Relaxed structures from a DFT study of Ruddlesden-Popper Ca4Ti3O10; (001) film at 0% biaxial strain

They can include metastable forms, forms that only their symmetry keeps from distorting, and reference structures, such as a clean host or a free molecule. Many lattices were held, and may come from another functional. Learned potentials proposed many of the starting structures, and made any amorphous part.

A crystal, started in the Ruddlesden–Popper n = 3 structure (Ca4Ti3O10), loosely relaxed in PBEsol while clamped as a (001) film:
{"group": "Pc", "cell": {"a": 13.702, "b": 5.402, "c": 5.402, "beta": 101.23}, "sites": [["Ca", "2a", 0.1369, 0.2554, 0.0839], ["Ca", "2a", 0.4083, 0.2409, 0.2505], ["Ca", "2a", 0.5879, 0.2594, 0.8376], ["Ca", "2a", 0.8588, 0.2548, 0.8902], ["O", "2a", 0.0179, 0.0425, 0.8055], ["O", "2a", 0.1393, 0.3177, 0.5673], ["O", "2a", 0.2625, 0.0382, 0.3451], ["O", "2a", 0.2998, 0.4603, 0.9429], ["O", "2a", 0.4239, 0.1855, 0.6954], ["O", "2a", 0.5729, 0.3167, 0.2709], ["O", "2a", 0.695, 0.0395, 0.6395], ["O", "2a", 0.7367, 0.4598, 0.0789], ["O", "2a", 0.8568, 0.1758, 0.4503], ["O", "2a", 0.9773, 0.4562, 0.1993], ["Ti", "2a", 0.2831, 0.2473, 0.6638], ["Ti", "2a", 0.7131, 0.2505, 0.367], ["Ti", "2a", 0.9975, 0.2461, 0.4883]]}

A crystal, started in the Ruddlesden–Popper n = 3 structure (Ca4Ti3O10), relaxed in PBEsol while clamped as a (001) film:
{"group": "P2_1/c", "cell": {"a": 13.689, "b": 5.402, "c": 5.402, "beta": 100.82}, "sites": [["Ca", "4e", 0.0906, 0.0105, 0.2685], ["Ca", "4e", 0.3608, 0.0048, 0.4725], ["O", "4e", 0.0752, 0.0667, 0.8157], ["O", "4e", 0.1972, 0.7118, 0.0689], ["O", "4e", 0.2388, 0.2106, 0.1678], ["O", "4e", 0.3591, 0.5757, 0.4149], ["O", "4e", 0.4776, 0.209, 0.2807], ["Ti", "2b", 0.5, 0, 0], ["Ti", "4e", 0.2156, 0.5, 0.3584]]}

A crystal, started in the Ruddlesden–Popper n = 3 structure (Ca4Ti3O10), relaxed in r2SCAN+rVV10 while clamped as a (001) film:
{"group": "P2_1/c", "cell": {"a": 13.741, "b": 5.401, "c": 5.401, "beta": 100.85}, "sites": [["Ca", "4e", 0.0903, 0.0102, 0.272], ["Ca", "4e", 0.3606, 0.0046, 0.4705], ["O", "4e", 0.0754, 0.0626, 0.8113], ["O", "4e", 0.1986, 0.7124, 0.069], ["O", "4e", 0.2382, 0.2112, 0.1653], ["O", "4e", 0.3593, 0.5734, 0.4156], ["O", "4e", 0.4783, 0.2087, 0.281], ["Ti", "2b", 0.5, 0, 0], ["Ti", "4e", 0.2161, 0.5007, 0.3607]]}

A crystal, started in the Ruddlesden–Popper n = 3 structure (Ca4Ti3O10), relaxed in LDA while clamped as a (001) film:
{"group": "P2_1/c", "cell": {"a": 13.552, "b": 5.348, "c": 5.348, "beta": 100.79}, "sites": [["Ca", "4e", 0.0903, 0.0102, 0.2685], ["Ca", "4e", 0.3605, 0.0056, 0.4752], ["O", "4e", 0.0749, 0.0679, 0.8163], ["O", "4e", 0.1969, 0.7109, 0.0677], ["O", "4e", 0.2396, 0.2095, 0.1689], ["O", "4e", 0.3591, 0.5782, 0.414], ["O", "4e", 0.4768, 0.2078, 0.2815], ["Ti", "2b", 0.5, 0, 0], ["Ti", "4e", 0.2158, 0.5004, 0.3607]]}
